Calculated properties

[PBEsol] Na3CaLuSe4 (space group P-43m) (remark: without LO-TO splitting): highest optical phonon frequency at Γ = 264 cm^-1